## one Cd atom on free-standing monolayer 1T-SnS2 with one S vacancy in the upper face
HSE06+rVV10 on r2SCAN+rVV10 geometries results
remark: not checked against measurements; may not be converged; a lower state that displaces an atom of the sheet isn't counted
through-sheet diffusion barrier from the deepest site: 1.62 eV

## Al₇BN₈ (space group Cm), Fe substitutional on Al (FeAl), ordered alloy, Wyckoff position 4b, coordinated by 4 N at an average distance of 1.90 Å
r2SCAN with HSE06 band edges results
remark: less sure for a partly filled d or f shell; a charge may not be stable; the host's gap may be too narrow; this method missed its lab check
(2+/+) double donor level above the valence band: 1.02 eV
(2+/+) double donor level below the conduction band: 4.06 eV
(+/0) donor level above the valence band: 1.08 eV
(+/0) donor level below the conduction band: 4.01 eV

## Ru diffusion along the Σ3(112)[1-10] symmetric tilt GB in fcc Cu
RPBE results
remark: the same calculation in r2SCAN missed its lab check
relative energy of substitutional Ru, referenced to the most stable Ru state there: 0.00 eV
ΔE(Ru_Cu–V_Cu) vs. the lowest-energy Ru configuration there: 0.66 eV
relative energy of the Ru interstitial or interstitialcy, referenced to the most stable Ru state there: 1.11 eV

## sulfur-doped 3C-SiC (F-43m) with [S_Si] = 7.6×10²⁰ cm⁻³ (1.56% of that sublattice), neutral dopants in a periodic supercell, lattice constants fixed at the undoped r2SCAN values, -43m site symmetry, without SOC
TASK on r2SCAN geometries results
remark: the same calculation in HSE06 missed its lab check; another form is close in energy, and other methods may prefer it
calculated doped-minus-undoped band gap difference using the host-like band edges: -0.102 eV

## bare amorphous InGaZnO4, etch step *GaF + HF(g) → *GaF-F + H (on 1 O), where F is shared with In (HF splitting its H-F bond; once the site has reacted with 1 HF), at a site with one Ga that starts bonded to O at 1.87, O at 1.89, O at 1.90, O at 1.94 and F at 2.20 Å, 1.16 nm² cell
HSE06-D3(BJ)//r2SCAN+rVV10 results
remark: one patch of a glass that a learned potential made; the reference surface relaxed to a lower form
calculated initial thin-slab band gap including surface states: 3.10 eV
position of the slab's highest filled level prior to reaction, with the vacuum level set to zero: -7.26 eV
vacuum-aligned LUMO level of the starting slab: -4.16 eV

## interstitial O near the a-Al₂O₃/a-SiO₂ interface, 5.5 Å into the amorphous SiO2 from interface 1, bonded to 2 Si at charge +1, bonded to 2 Si at charge -2, Fermi level at the VBM of amorphous Al2O3, against O2 molecules
HISS results
remark: one site in one model; includes a wider rearrangement of the stack; the defect moves or rebonds away from this site; not converged with the cell's size; its depth differs with its charge; not checked against measurements
defect formation energy E_f for q = -2: 5.39 eV

## single W adatom on bare rutile TiO2(110), unreacted on the surface
PBEsol results
remark: the same calculation in r2SCAN+rVV10 missed its lab check; rests on an intact structure that is metastable against reacting with the surface; depends on the slab's thickness
−E_ads, relative to the free atom (positive for stable adsorption): 4.64 eV

## pristine W(110), C atom (in C12H30MoN4; bonded to 3 H and N; one of 4 alike) of reacted Mo(NtBu)2(NMe2)2 (split into C10H24MoN3 (on W) and C2H6N (on W)), adsorbed at an areal density of 0.67/nm²
PBEsol ΔSCF on r2SCAN+rVV10 geometries results
remark: its lab check passed, but had no case like this; other products may be lower
E_B(C 1s) (E_F = 0, calibrated to one experimental line): 285.13 eV

## missing Si atom close to the Si₂N₂O/Si(001) heterointerface, site with 4 bonded Si neighbours, 3.5 Å into Si from interface 1
r²SCAN results
remark: one site in one model; one charge is only metastable; the same calculation in HSE06 missed its lab check
(-2/-3) charge transition level above the Si VBM: 1.14 eV

## amorphous phase of In-Ga-Zn-O with 2:1:3 cation stoichiometry, Ga atom (with a share of the trapped electrons; neighbours O at 1.83, 1.94 and 1.98 Å; nearest metal In at 2.72 Å; 3.02 Å from the defect) at an O vacancy (charge 0; the missing O was bonded to 2 In, 1 Ga and 1 Zn; nearest metals In at 2.3 Å, In at 2.4 Å, Zn at 2.5 Å, Ga at 3.0 Å and Zn at 3.2 Å)
HSE06 ΔSCF on r2SCAN geometries results
remark: not checked against measurements; a learned potential made the glass
gallium 2p core-level binding energy minus its mean value in the film without defects: -0.41 eV

## the gas-phase protolysis Ti(CH3)Cl3 + (CH3)3CNH2 → Ti((CH3)3CNH)(CH3)Cl2 + HCl
ωB97M-V//ωB97X-D3(BJ) results
remark: this method missed its lab check on activation energies
ΔH‡ (298 K, singlet path, vs. separated reactants): 56.9 kJ/mol

## subsurface N interstitial in tetragonal MoSi₂(110), Mo/Si-terminated, 1.9 N atoms/nm², lowest-energy site 2.15–4.3 Å below the surface
rev-vdW-DF2 results
lowest of the three N normal-mode frequencies in a rigid host: 453 cm-1
second lowest of the three N normal-mode frequencies in a rigid host: 571 cm-1
highest of the three vibrational frequencies of N (host atoms fixed): 761 cm-1

## amorphous Si3N4 with 4.3 F and 4.3 NH per nm², C atom (bonded to 3 H and N; one of 8 alike) of intact adsorbed Hf(NMe2)4, coverage 0.86 per nm²
r2SCAN ΔSCF on r2SCAN+rVV10 geometries results
remark: not checked against measurements; one small patch, and a learned potential made the glass; the surface is metastable, as it has a lower form
C 1s binding-energy shift relative to gas-phase Hf(NMe2)4 (C bonded to 3 H and N), averaged over 8 atoms of this kind: -0.11 eV
initial state contribution to the C 1s XPS shift relative to C bonded to 3 H and N in Hf(NMe2)4 vapour, mean of 8 such atoms: 0.70 eV
screening (final-state) component of the C 1s XPS shift relative to the 8-atom average for C bonded to 3 H and N in free Hf[N(CH3)2]4 molecules: -0.81 eV

## N-vacancy defect near the interface of pseudomorphically strained Al₀.₂₅Ga₀.₇₅N on GaN(0001), 3.5 Å into the Al0.25Ga0.75N from interface 1, the Ga face, (0001), of GaN against Al0.25Ga0.75N, total charge +1, reaction: the N vacancy + H2 → 2 H on its cations
HSE06 results
remark: one path at one site in one model; the H2 is bound to the site; not checked against measurements
energy barrier from the initial state to the transition state: 0.18 eV
reverse barrier: 1.83 eV
E_FS − E_IS: -1.65 eV

## Mo(cyclo-CCHCHCHCHCH)(C₆H₆)* → Mo(C₆H₆)* + cyclo-CCHCHCHCHCH* on Mo(111)
harmonic transition-state theory on r2SCAN+rVV10//rev-vdW-DF2 results
remark: the same calculation in rev-vdW-DF2 missed its lab check on barriers; an adsorbate's ring lies on the surface, and has nearly left its metal
decadic logarithm of the forward rate coefficient in s⁻¹ at 200 °C: 12.0
decadic logarithm of the forward rate coefficient in s⁻¹ at 300 °C: 12.0
decadic logarithm of the forward rate coefficient in s⁻¹ at 400 °C: 12.1

## F-terminated Si(111) (one F per top Si atom) with 3.5 F per nm² additionally adsorbed, removal of one surface atom as SiF3(g), A = 1.15 nm² per surface cell
r2SCAN+rVV10 results
remark: not checked against measurements; a rebuilt layer, which a real surface needn't reach; an upper bound
ΔE_removal at the most favorable site found, with any ligands drawn from the surface: 3.20 eV

## Pbcn GeO₂ (100) slab model (α-PbO₂ prototype, 2 cation layers, no substrate), Miller indices referred to a 4.3 × 5.3 × 4.8 Å cell, clean surface
r2SCAN on r2SCAN+rVV10 geometries results
remark: not checked against measurements; the film left that phase as it relaxed, and what it became depends on the search
surface excess energy per unit area relative to the parent crystal, averaged over both sides: 1.614 J/m2
ΔE vs. bulk rutile (P42/mnm): 1388.3 meV per cation
abs(E_vac(top face) − E_vac(bottom face)): 0.00 eV

## Si0.5Ge0.5(100)-(2×1), with one H on each dimer atom, then modified (H replaced by Cl: 3.3 per nm²), recoil ejection of SiCl from the surface, kick along the outward normal to the group SiCl as a whole, which has 2 Si-Si and 1 Si-Ge bonds to the surface and whose Si lies 2.00 Å below the highest atom, 1.22 nm² cell at 0 K, one trajectory after a recoil of 9.558 eV
r2SCAN molecular dynamics results
ΔE_pot(t = 9.69 fs): 0.90 eV
ΔE_pot(t = 20.1 fs): 2.60 eV
ΔE_pot(t = 33.47 fs): 4.53 eV
ΔE_pot(t = 48.68 fs): 5.78 eV
ΔE_pot(t = 64.08 fs): 6.34 eV
ΔE_pot(t = 86.08 fs): 6.39 eV

## cyclo[CCH₂CH₂CHCHCH₂CH₂CH] surface species on iridium (100)
rev-vdW-DF2 results
remark: this method missed its lab check; some starts fell apart, so it may be short-lived
ΔE_form (ref. CH₄(g) and H₂(g)): 5.74 eV

## amorphous HfO2 with 6.7 OH per nm², then modified (added HCl: 6.7 per nm²), recoil ejection of H3O from the surface, H₃O kicked as a whole along the outward surface normal, no covalent bonds to the surface, O 0.41 Å below the highest atom, 1.19 nm² cell, 0 K
RPBE on r2SCAN geometries results
remark: not checked against measurements; it's an ion on the surface but leaves neutral, so this includes moving an electron; a learned potential made the glass
energy to remove a neutral H₃O fragment to infinity without any relaxation: 5.84 eV

## chlorine-terminated Ge(001)-2×1 surface, reaction GeCl2(g) + Cl* → GeCl3* (insertion in a surface bond) at a surface Sn atom next to Ge, lateral cell area of 2.56 nm²
RPBE//r2SCAN+rVV10 results
remark: not checked against measurements
adsorption energy before reaction (negative if bound): 0.54 eV
reaction energy ΔE, separated reactants → product: 0.35 eV

## MoN (space group Pnma), Zn migration by the vacancy mechanism, on Mo's site, paired with a vacancy of Mo, axes b < c < a
r²SCAN results
remark: a structure wasn't relaxed in its final electronic state
Bader charge on Zn in the most stable configuration: 1.16 e
m_Zn, lowest-energy state: 0 μ_B
relaxation volume Ω_rel of the lowest-energy state: -4.6 Å³
shortest Zn-N distance in the lowest-energy state: 2.01 angstrom

## oxygen vacancy (V_O) in amorphous indium gallium zinc oxide with In:Ga:Zn = 1:1:4, 156-atom model no. 4
DD-PBE0 results
remark: a learned potential made the glass; not checked against measurements; corrected for the glass's own relaxation
E_CBM − ε(+2/0), each charge state in its own ground-state site: 0.43 eV

## second intermediate of Si–N bond hydrolysis assisted by H₃PO₄ in SiF₃–NHSi(CH₃)₃ (SiCN cluster model) in aqueous solution, 3 further explicit waters, etchant at 1 mol/L, associative path; at this point: adduct
ωB97M-V/SMD//B3LYP-D4 results
Wiberg index of the scissile Si–N bond to the leaving group: 0.49
IAO atomic charge at the Si centre: 2.01 e
leaving N atom charge (IAO): -0.94 e
Si-O WBO (newly formed bond): 0.63